Calculated properties

* trigonal CoPdNi2In intermetallic (space group P3m1, #156): DFT (r2SCAN) net magnetic moment μ 0.59 μB per atom
* rhombohedral BiFeNaO6Ti (space group R3, #146): revTPSS net magnetic moment μ 0.20 μB per atom
* orthorhombic manganese selenide (MnSe) (space group Pmc21, #26), on the lattice of MnS: PBEsol+U net magnetic moment μ 0.00 μB per atom
* monoclinic RuCo2Ni2 intermetallic (space group C2/m, #12): DFT (r2SCAN) net magnetic moment μ 1.06 μB per atom
* BaMn2Bi2 (space group I4/mmm), at 0.5 GPa: DFT (r2SCAN) net magnetic moment μ 0.00 μB per atom
* Cu2MnSiSe4 (space group Fmm2): OFR2 net magnetic moment μ 0.00 μB per atom
* CaRuO4 (space group I41/a), +1% biaxial strain in the (001) plane, other dimensions held: optB88-vdW net magnetic moment μ 0.00 μB per atom
* Co3NiMn4 (space group Im-3m): DFT (LDA) net magnetic moment μ 1.96 μB per atom